Simulation summary

We ran r2SCAN meta-GGA on the rhombohedral C₃Sn₂Ti₅ (01-15) surface [#166] and found that its surface energy σ is 1.86 J m⁻².

When the (110) surface of Mg2Ta2O7 [C2/m] is calculated with r2SCAN meta-GGA, the surface energy σ is 1.05 J m⁻².

When the (0001) surface of BiCrTeO6 [P-31c] is calculated with r2SCAN meta-GGA (remark: may be polar), the surface energy σ is 1.49 J m⁻².

We ran r2SCAN+rVV10 on the monoclinic Bi₅Na₄Sn₂ (30-1) surface [#10] and found that its surface energy σ is 0.42 J m⁻².

When a (010) slab of orthorhombic cadmium selenite (CdSeO₃) [#62] is calculated with r2SCAN+rVV10, the surface energy σ is 0.67 J m⁻².

When the monoclinic O₈Sn₃Sr₂ (111) surface [#12] is calculated with r2SCAN meta-GGA, the surface energy σ is 1.11 J m⁻².

We ran r2SCAN meta-GGA on the skutterudite Ir₂Sn₃Te₃ (3-1-24) surface and found that its surface energy σ is 0.98 J m⁻².

When the monoclinic S₂SeZn₃ (13-3) surface [#9] is calculated with r2SCAN+rVV10, the surface energy σ is 0.64 J m⁻².

When the tetragonal Al₃Os (111) surface [#136] is calculated with r2SCAN meta-GGA, the surface energy σ is 1.76 J m⁻².

We ran r2SCAN meta-GGA on the (150) surface of YCuSi2 [Cmcm] and found that its surface energy σ is 1.10 J m⁻².

When the CuAu-I ordered As₂GaIn (100) surface [#115] is calculated with r2SCAN+rVV10, the surface energy σ is 0.75 J m⁻².

When the monoclinic Hg₂Se₃TeZn₂ (210) surface [#5] is calculated with r2SCAN+rVV10, the surface energy σ is 0.39 J m⁻².

We ran r2SCAN+U on the (01-12) surface of NiHfF6 [R-3] (remark: may be polar) and found that its surface energy σ is 1.52 J m⁻².

We ran r2SCAN+rVV10 on the tetragonal CsTe₄Y (111) surface [#125] and found that its surface energy σ is 0.44 J m⁻².

We ran r2SCAN meta-GGA on the monoclinic Ge₆Pt₄Y₃ (201) surface [#11] and found that its surface energy σ is 1.22 J m⁻².

When the tetragonal In₂PbTe (112) surface [#122] is calculated with r2SCAN+rVV10, the surface energy σ is 0.46 J m⁻².

When the tetragonal AlFe₄Si₃ (112) surface [#123] (spin-restricted) is calculated with r2SCAN meta-GGA, the surface energy σ is 2.41 J m⁻².

We ran r2SCAN meta-GGA on the C38-type manganese aluminum germanide (111) surface and found that its surface energy σ is 1.19 J m⁻².

We ran r2SCAN meta-GGA on the antiperovskite InNTm₃ (211) surface and found that its surface energy σ is 1.54 J m⁻².

We ran r2SCAN+rVV10 on the (11-2) surface of Ba2BiNbO6 [C2/m] and found that its surface energy σ is 0.66 J m⁻².

We ran r2SCAN meta-GGA on the (010) surface of Ba4InSbO8 [Cmmm] and found that its surface energy σ is 0.57 J m⁻².

We ran r2SCAN+rVV10 on a (110) slab of orthorhombic arsenic pentasulfide (As₂S₅) [#43] (remark: perhaps lowered by a distortion) and found that its surface energy σ is 0.29 J m⁻².

When the (21-30) surface of YMgCd [P-62m] is calculated with r2SCAN meta-GGA, the surface energy σ is 1.09 J m⁻².

When the (111) surface of CuInTe2 [I-42d] is calculated with r2SCAN+rVV10 (remark: may be polar), the surface energy σ is 0.56 J m⁻².